the reaction CH4* → CH3* + H* on Si-terminated C49-TiSi2(021) (axes a < c < b) was studied in harmonic transition-state theory on r²SCAN+rVV10//rev-vdW-DF2 (remark: the same calculation in rev-vdW-DF2 missed its lab check on barriers; the barrier may be too low, as DFT didn't follow the whole path), where its log10 of the forward rate constant in s⁻¹ (200 °C) equals -4.7, its log10 of the forward rate constant in s⁻¹ (300 °C) equals -2.3, its log10 of the forward rate constant in s⁻¹ (400 °C) equals -0.5, its log10 of the backward rate constant in s⁻¹ (300 °C, per site at unit coverages) equals -6.3 and its log10 of the reaction probability per collision from the gas (300 °C) equals -13.8.
Within RPBE, the Σ11 (441)/(-2-25)[1-10] asymmetric tilt grain boundary in fcc Rh (remark: the same calculation in r2SCAN missed its lab check; a lower structure may exist; may depend on the cell's size) is found to have a grain boundary energy of 1.061 J/m².
Within r²SCAN+rVV10, the SF<sub>6</sub> adsorption complex on clean Mo(110) (coverage 0.89 per nm², intact) (remark: at best metastable, as a reacted form is lower in r2SCAN+rVV10) is found to have a shortest nonbonded distance from adsorbate F to surface Mo of 3.14 Å and a largest change in S-F bond length on adsorption of 0.012 Å.
the gas-phase reaction Al(CH3CH(CH3)O)(CH3)2 + Si(NH2)(OSiH3)3 → Al(NHSi(OSiH3)3)(CH3CH(CH3)O)(CH3) + CH4 (second reactant: a molecular model of an amino group on oxide; surface modeled: silicon oxynitride) was studied in ωB97M-V//ωB97X-D3(BJ) (remark: not checked against measurements), where its activation enthalpy at 298 K (from separated reactants, singlet path) equals -6.2 kJ/mol.
polar orthorhombic ZrO<sub>2</sub> (space group 29) with cation-site Sr at 3.12% and compensating O vacancies on 1.56% of the O sublattice ((111) film at +3% biaxial strain, one quasi-random Zr31SrO63 cell, uniform polarization reversal with the polar and spacer layers swapping roles) was studied in DFT-PBEsol (remark: the same calculation in r2SCAN+rVV10 missed its lab check; real films switch at far lower fields), where its intrinsic coercive field from the path's steepest slope (forward) equals 5.8 MV/cm and its intrinsic coercive field from the path's steepest slope (backward) equals 4.5 MV/cm.
The tin-zinc pair (Sn<sub>In</sub>–Zn<sub>Ga</sub>) in GaInO<sub>4</sub>Zn (P2/m, No. 10) (Ga and Zn ordered in rows, charge +1, spin 1/2, on the In site with 6 O at a mean 2.19 Å, about Cs symmetry, nucleus: O with 1 Ga at 1.94 Å and 2 Zn at 2.06 to 2.07 Å, with the most spin) was studied in r²SCAN on HSE06 geometries (remark: in a test radical the isotropic part was over 25% off the all-electron value), where its isotropic ¹⁷O hyperfine coupling a equals -77.2 MHz and its axial ¹⁷O hyperfine coupling b (A∥ = a + 2b) equals -90.9 MHz.
Within r²SCAN+rVV10, the band of the twist of CH2 bonded to C and N (mixed with the wag of CH2 bonded to C and N; the higher in wavenumber of 2 such; 3 modes per cell) at the reacting site after the step Hf(NEtMe)4 → Hf(NEtMe)3* + NEtMe* on bare β-Si3N4(0001) (1.5 nm² cell) (remark: such values missed their lab check in r2SCAN+rVV10; the product may have lower forms) is found to have a harmonic wavenumber of the band's lowest mode of 1325 cm-1 and a harmonic wavenumber of the band's highest mode of 1340 cm-1.
Within HSE06 on r²SCAN geometries, an O atom (bonded to 3 In and 1 Zn; 3.88 Å from the defect) at interstitial H (charge -1; as H on metal; nearest metals In at 1.8 Å, Zn at 2.3 Å, In at 2.8 Å, Zn at 3.0 Å and Zn at 3.1 Å) in a-InGaZnO (In:Ga:Zn = 4:2:3) (remark: such values missed their lab check; a learned potential made the glass; usually not the lowest form at this charge) is found to have a quadrupole coupling C_Q of ¹⁷O of -2.08 MHz.
Within DFT-r2SCAN, an oxygen–silicon divacancy (V<sub>O</sub>–V<sub>Si</sub>) in α-quartz O<sub>2</sub>Si (P3<sub>2</sub>21, No. 154) (net spin 1 μB at charge +1 and 0 μB at charge 0) (remark: one charge is never the lowest (negative U); such values missed their lab check) is found to have an effective phonon energy (charge +1, along the +1/0 configuration coordinate) of 31 meV, a relaxation energy (charge 0, from the geometry of charge +1) of 1.88 eV, a Huang Rhys factor (charge 0, from the geometry of charge +1) of 44, an effective phonon energy (charge 0, along the +1/0 configuration coordinate) of 38 meV and an emission width at 0 K (electron capture at charge +1) of 0.76 eV.
Within r²SCAN on PBEsol geometries, randomly placed Cl atoms on Rh sites in RhAl (Pm-3m) (6.1 per 100 lattice sites, or 12% of the Rh sites) (remark: many defects may have changed form on relaxing) is found to have a density of states at the Fermi level of 0.24 states/(eV atom).
An O atom (bonded to 3 Hf at 2.08 to 2.16 Å; 4.3 Å into the amorphous HfO2 from the SiO2/HfO2 interface nearest the channel's upper face) in a stack of HfO2/SiO2 on Si(001) was studied in PBEsol ΔSCF on HSE06 geometries (remark: atoms' shifts narrowly missed their lab check; one small model of the interface; a final state kept from drawing electrons into an empty level; includes this model's interface dipole), where its core-level O 1s binding-energy shift (relative to the mean line inside the amorphous SiO2 on the channel's upper face) equals -1.58 eV, its initial-state part of the O 1s shift (relative to the mean line inside the amorphous SiO2 on the channel's upper face) equals -0.25 eV and its final-state (screening) part of the O 1s shift (relative to the mean line inside the amorphous SiO2 on the channel's upper face) equals -1.33 eV.
One In atom in place of Si at a (4,4) stacking fault (quadruple Shockley type) on the (0001) plane of CSi (P6<sub>3</sub>mc, No. 186) (4H polytype, Zhdanov numbers counted towards the Si face, charge -1, relative to its hexagonal site in the bulk on the polar fault's lower-energy side) was studied in PBEsol on rescaled r²SCAN geometries (VASP) (remark: not checked against measurements; uncertain by about 0.01 eV from the potential step across the fault), where its site energy (0.9 Å from the fault's middle towards the anion face, in hexagonal stacking) equals 0.122 eV and its site energy (1.6 Å from the fault's middle towards the cation face, in cubic stacking) equals 0.181 eV.